Simulation summary

initially bare Cu(110), then modified (added S: 1.4 per nm²), recoil ejection of S from the surface, kick along the outward normal to the S atom, which has 5 S-Cu bonds to the surface and is outermost, 0.72 nm² cell at 0 K, one trajectory after a recoil of 5.627 eV by r2SCAN molecular dynamics => magnetic moment within the S's atomic spheres (at 9.2 fs) 0.00 μB, magnetic moment within the S's atomic spheres (at 19.82 fs) 0.00 μB, magnetic moment within the S's atomic spheres (at 33.22 fs) 0.00 μB, magnetic moment within the S's atomic spheres (at 48.09 fs) 0.72 μB, magnetic moment within the S's atomic spheres (at 71.66 fs) 0.88 μB, magnetic moment within the S's atomic spheres (at 101.38 fs) 0.95 μB